Computed values

crystal & space group & theory & formation energy [eV/atom] \\
\hline
Mg3CdS3Se & Cm & HSE06 & -1.3 \\